Computed values

Compound & Space group & Theory & Remark & Enthalpy of formation [eV/atom] \\
\hline
MgSc$_2$Ni & P4/mmm, #123 & PBEsol & - & -0.3 \\
Y$_2$CoPd$_3$ & R$\bar{3}$m, #166 & HSE06 & doubtful: it includes the strain energy of another functional's geometry & -0.8 \\
Cd$_5$ZnS$_3$Se$_3$ & P3m1, #156 & PBEsol & - & -0.6 \\
ScHf$_4$Fe$_5$ & P4/mmm, #123 & MS-B86bl & - & -0.3 \\
PbZrP$_2$O$_8$ & C2/m, #12 & HSE06 & - & -2.6 \\
LuZnSbO & P4/nmm & WC & doubtful: it includes the strain energy of another functional's geometry & -1.6 \\
La2CuAu3In4 & P-4m2 & PBEsol & - & -0.5 \\
LiAg$_3$HfTe$_4$ & P$\bar{4}$3m, #215 & PET-MAD-S 1.6 (machine-learned potential) & - & -0.6 \\
ZrTaSnSe$_6$ & Cm, #8 & optPBE-vdW & - & -0.8 \\
UAgSn & P6$_3$/mmc, #194 & HSE06 & doubtful: it includes the strain energy of another functional's geometry & -0.3 \\
Ti2CrCN2 & Fmm2 & MS-B86bl & doubtful: it includes the strain energy of another functional's geometry & -1.0 \\
NiAgCu$_5$ & R3m, #160 & PBEsol & - & 0.1 \\
SrPb$_2$Te$_2$Se & Immm, #71 & r2SCAN & - & -1.1 \\
Au$_4$InSn$_2$Sb & Pmm2, #25 & PBEsol & - & -0.2 \\
CuAgB$_2$Se$_4$ & I$\bar{4}$, #82 & HSE06 & - & -0.2 \\
Hf$_3$Mo$_2$C$_3$N$_2$ & I4/mmm, #139 & SevenNet-0 (machine-learned potential) & - & -0.9 \\
Ag2InF5 & Cmcm & r2SCAN & - & -2.0 \\
CoCu$_2$ & I4/mmm, #139 & MACE-MPA-0 (machine-learned potential) & - & 0.1 \\
CoNi$_3$Fe$_2$ & P3m1, #156 & r2SCAN & doubtful: it includes the strain energy of another functional's geometry & 0.0 \\
ZnFeCr$_3$AlSe$_8$ & R3m, #160 & r2SCAN & not the ground state & -0.8 \\
RbPbRhF6 & F-43m & LDA & - & -2.4 \\
Zr2Ir2Cu & C2/c & SOGGA11 & doubtful: it includes the strain energy of another functional's geometry & -0.7 \\
Cu$_8$Al$_3$ & C2/m, #12 & LDA & doubtful: it includes the strain energy of another functional's geometry & -0.2 \\
Hf4WCN4 & I4mm & MS0 & - & -1.2 \\